First-principles data

Task: estimate the harmonic transition-state theory on r²SCAN+rVV10//rev-vdW-DF2 result for the reaction SiH2I2* → SiHI2* + H* on Co/Si-terminated CoSi(100) precovered with 20.5 Co per nm² (1.17 nm² cell) (remark: the same calculation in rev-vdW-DF2 missed its lab check on clean surfaces' barriers; the energy of spin polarization is rev-vdW-DF2's; the saddle is mainly another motion than the bond's breaking; the slab's lower magnetic state isn't used; further bonds break past the saddle).
Answer: log10 of the reactive uptake coefficient per gas-surface collision at T = 300 °C 0.0

Task: estimate the HSE06 on r²SCAN+rVV10 geometries result for Sr-doped polar orthorhombic HfO₂ (Pca2₁) with Sr on 6.25% of cation sites and charge-compensating vacancies on 3.12% of O sites ((111) epitaxial film, biaxial strain of -2%, alloy modelled by one Hf₃₀Sr₂O₆₂ SQS, spatially uniform switching where the spacer layers turn polar and the polar layers turn into spacers).
Answer: calculated band-gap energy (at the transition state) 5.38 eV

Task: estimate the r²SCAN+rVV10 + harmonic transition-state theory on rescaled rev-vdW-DF2 geometries and vibrations result for inward diffusion of H at the stepped Rh(211) surface (1.4 H atoms/nm², from its most stable site on the surface to that up to 2.15 Å deep, no tunneling) (remark: the same calculation in rev-vdW-DF2 missed its lab check; the slab may have a lower magnetic state).
Answer: base-10 logarithm of the rate constant in s⁻¹ at 200 °C 2.6, base-10 logarithm of the rate constant in s⁻¹ at 300 °C 4.4 and base-10 logarithm of the rate constant in s⁻¹ at 400 °C 5.7

Q: What does r²SCAN give for an O atom (bonded to 3 In and 1 Zn; 2.89 Å from the defect) at interstitial H (charge -1; as a hydroxyl; nearest metals In at 2.6 Å, In at 2.7 Å, In at 2.8 Å, Zn at 3.2 Å and In at 3.2 Å) in amorphous In-Ga-Zn oxide (In:Ga:Zn = 4:1:1) (remark: such values missed their lab check; a learned potential made the glass; it may ionize in a larger cell; metals trap two of the electrons, and in HSE06 such forms are almost never as stable as charge +1)?
A: The nuclear quadrupole coupling constant C_Q of ¹⁷O is -2.55 MHz and the quadrupolar asymmetry parameter ηQ is 0.83.

Task: estimate the DD-PBE0 on HSE06 geometries result for Ag incorporated on the Hf sublattice (AgHf) in m-hafnium oxide (charge 0, spin 1/2, about C1 symmetry, nucleus: O with 3 Hf at 2.06 to 2.16 Å and 1 O at 2.36 Å, 2.36 Å from the atom with the most spin).
Answer: a_iso(¹⁷O) -33.5 MHz, anisotropic part b of the ¹⁷O hyperfine interaction (A∥ = a_iso + 2b) -31.2 MHz, nuclear quadrupole coupling constant of ¹⁷O -2.49 MHz and ∫(ρ↑ − ρ↓) dV over the atom's Voronoi cell 0.185 electrons

Q: What does ωB97X-D3(BJ) give for gas-phase ligand exchange between InHCl₂ and AlH₃ to form InH₂Cl and AlH₂Cl?
A: The In-H bond length in the first product (bond formed by the reaction) is 1.70 angstrom, the Mayer bond order of the first product's new indium–hydrogen bond is 0.95, the partial atomic charge (Hirshfeld) on In in product 1 is 0.55 e, the distance between the newly bonded Al and Cl atoms in the second product is 2.10 angstrom, the Al–Cl Mayer bond order in the second product (new bond) is 1.18 and the q(Al) (Hirshfeld, second product) is 0.52 e.

Q: What does DD-PBE0 on HSE06 geometries give for the Li–Mg complex (LiZn–MgZn) in IGZO (P2/m) (Ga and Zn ordered in rows, charge 0, spin 1/2, about C1 symmetry, nucleus: Zn with 4 O at 1.97 to 2.03 Å, 2.03 Å from the atom with the most spin)?
A: The ⁶⁷Zn quadrupolar coupling constant CQ is 13.4 MHz and the ∫(ρ↑ − ρ↓) dV over the atom's Voronoi cell is -0.001 electrons.

Task: estimate the RPBE//r²SCAN+rVV10 result for the reaction O-H* + WF6 → O-WF5* + HF (first ligand exchange) on dried amorphous SiO2, with strained, exposed Si and 1.4 free OH per nm² (periodic cell with a 1.45 nm² cross section) (remark: not checked against measurements; one patch of a glass that a learned potential made).
Answer: E_rxn (non-interacting reactants to non-interacting products) 0.36 eV, energy of the adsorbed products relative to the separated reactants, prior to desorption 0.33 eV and E_des of the gas-phase product 0.03 eV